DFT results

crystal, space group, case, theory, remark, top zone-centre optical mode [cm⁻¹]
ZrNbSn, I4/mmm, "+3% biaxial strain in the (110) plane, other dimensions held", MACE-MPA-0 (machine-learned potential), without LO-TO splitting, 196